Compound, Symmetry, Functional, Result
orthorhombic Pa3PuN7, Cmcm, r2SCAN meta-GGA, electron effective mass 2.30 m0
monoclinic RbLiCrTe3, P2_1/m, r2SCAN+rVV10, net magnetization 0.5 μ_B/atom
tetragonal Sr8Mg, I4/mmm, r2SCAN meta-GGA, bare intraband plasma frequency ħω_p 2.48 eV; unscreened plasma energy (minimum over polarisation directions) 2.28 eV; lowest bulk plasmon energy 5.98 eV; quasi-static Q_LSPR (−ε_1/ε_2) at 633 nm 1.4; opaque-surface solar absorptance α_sol 31 %; visible light transmittance of a 10 nm film 59 %
monoclinic LiTl3O2, C2/m, r2SCAN+rVV10, average QTAIM charge of Li 0.88 e; average QTAIM charge of Tl 0.56 e; average QTAIM charge of O -1.29 e
triclinic Li4Cr3Sn2V3O16, P1, r2SCAN+U, effective mass of holes in the [1−10] direction 6.2 m0
Nb2O3F3, R-3m, r2SCAN meta-GGA, volume 16 Å³/atom
tetragonal Y5P4S, I4/m, r2SCAN meta-GGA, mean atoms-in-molecules (AIM) basin volume for Y 15.0 Å3; mean atoms-in-molecules (AIM) basin volume for P 30.6 Å3; mean atoms-in-molecules (AIM) basin volume for S 28.0 Å3
monoclinic KHgIBr2, P2_1/m, r2SCAN+rVV10, I quadrupolar coupling constant C_Q (absolute value) 1022 MHz; highest NQR transition frequency for I 306 MHz
orthorhombic PCl3 (phosphorus trichloride), Pnma, r2SCAN+rVV10, "m_h* along a 1.4 m0; c-axis hole mass m_h,c 1.6 m0; effective hole mass parallel to b 6.3 m0"
monoclinic PtSbSe4, C2/m, r2SCAN+rVV10, bare intraband plasma frequency ħω_p 2.22 eV; unscreened plasma energy (minimum over polarisation directions) 1.95 eV; lowest bulk plasmon energy 19.37 eV; interband absorption edge 0.33 eV; opaque-surface solar absorptance α_sol 58 %; visible light transmittance of a 10 nm film 27 %
orthorhombic PdAu2Al2, Cmc2_1, r2SCAN meta-GGA, stiffness coefficient c44 25.6 GPa; stiffness coefficient c55 44.3 GPa; stiffness coefficient c66 27.0 GPa
monoclinic Ba2YbAg5S6, C2/m, HSE06 hybrid DFT, calculated band gap 0.8 eV
monoclinic RuHCl5, C2/c, r2SCAN+rVV10, VB1–VB2 splitting in the spin channel of the VBM 0.00 eV
monoclinic Cu5Cr2O2(PO4)4, C2/m, r2SCAN+U, EFG tensor eigenvalue V_zz for Cr -3.42 ×10²¹ V/m²; asymmetry parameter of the electric field gradient at Cr 0.59; Cr quadrupolar coupling constant C_Q (absolute value) 12.4 MHz; highest NQR transition frequency for Cr 6.56 MHz
Y6AgS4, Cmcm, r2SCAN meta-GGA, volume 23 Å³/atom
triclinic C14H15N5S, P-1, r2SCAN+rVV10, effective mass of holes in a direction inclined at 27° to [01−1] 1.1 m0; effective mass of holes in a direction inclined at 5° to [111] 2.7 m0; effective mass of holes in a direction inclined at 17° to [10−1] 6.8 m0
orthorhombic Sr3Cu2Ge3, Cmcm, r2SCAN meta-GGA, optical absorption per unit volume of a small spherical particle in water between 400 and 700 nm 20 μm²/μm³; optical absorption per unit volume of a small spherical particle in water between 700 and 1350 nm 7.9 μm²/μm³
tetragonal La2PdAu3Ga4, P-4m2, r2SCAN meta-GGA, DOS at E_F with SOC 0.48 per eV per atom
monoclinic CH8CuN2O5P2, C2/c, r2SCAN+rVV10 shifted to the HSE06 gap, direct absorption onset at α = 1 μm⁻¹ 4.20 eV; calculated offset of the absorption onset above the band gap 0.16 eV; direct absorption onset at α = 10 μm⁻¹ 6.13 eV; direct optical absorption coefficient α at λ = 589 nm 0.00 per μm; ideal PCE at 0.5 μm absorber thickness (direct transitions only) 0.0 %
cubic NiRhPtSn, F-43m, r2SCAN meta-GGA, shortest Ni–Pt distance 2.68 Å; shortest Ni–Rh distance 2.68 Å; shortest Rh–Sn distance 2.68 Å
tetragonal Ba4Pd2Pt, I-42d, r2SCAN meta-GGA, Ba 5p PDOS per atom integrated over occupied states 6.0; occupied Ba 5p band centre relative to E_F -14.02 eV; Pd 4d PDOS per atom integrated over occupied states 9.7; occupied Pd 4d band centre relative to E_F -2.62 eV; Pt 5d PDOS per atom integrated over occupied states 9.5; occupied Pt 5d band centre relative to E_F -2.72 eV
tetragonal Ca2Ni4ZnSb3, P-4m2, r2SCAN meta-GGA, real part of the dielectric constant at a wavelength of 633 nm -3.2; ε″(633 nm) 12
orthorhombic Ta3VRu4, Pmmm, r2SCAN meta-GGA, volume 15 Å³/atom
hexagonal LaPd4B, P6/mmm, r2SCAN meta-GGA, B 2p PDOS per atom integrated over occupied states 2.3; occupied B 2p band centre relative to E_F -4.60 eV
trigonal AcMo(PO4)2, P-3, r2SCAN+U, volume 13 Å³/atom
hexagonal MnTi3O8, P6_3mc, r2SCAN+U shifted to the HSE06 gap, direct absorption onset at α = 1 μm⁻¹ 3.57 eV; calculated offset of the absorption onset above the band gap 0.00 eV; direct absorption onset at α = 10 μm⁻¹ 3.84 eV; direct optical absorption coefficient α at λ = 589 nm 0.00 per μm; ideal PCE at 0.5 μm absorber thickness (direct transitions only) 1.0 %
orthorhombic Y6RuAg5, Cmmm, r2SCAN meta-GGA, average QTAIM charge of Y 1.57 e; average QTAIM charge of Ru -2.20 e; average QTAIM charge of Ag -1.45 e
tetragonal Sr2PdH6, I4/mmm, r2SCAN meta-GGA, EFG tensor eigenvalue V_zz for Sr -0.35 ×10²¹ V/m²; asymmetry parameter of the electric field gradient at Sr 0.00; Sr quadrupolar coupling constant C_Q (absolute value) 2.56 MHz; highest NQR transition frequency for Sr 0.427 MHz; EFG tensor eigenvalue V_zz for Pd -9.84 ×10²¹ V/m²; asymmetry parameter of the electric field gradient at Pd 0.00
rhombohedral YMoFe, R-3m, r2SCAN meta-GGA, net magnetization 0.4 μ_B/atom
NbPt6Ag, P4/mmm, r2SCAN meta-GGA, R at λ = 450 nm 68 %; R at λ = 550 nm 67 %; R at λ = 633 nm 67 %; R at λ = 650 nm 66 %
cubic Ru2Sb2O7, Fd-3m, r2SCAN meta-GGA, VB1–VB2 splitting 0.00 eV
monoclinic Mg2Ag2Zn, C2/m, r2SCAN meta-GGA, average QTAIM charge of Mg 1.51 e; average QTAIM charge of Ag -1.21 e; average QTAIM charge of Zn -0.60 e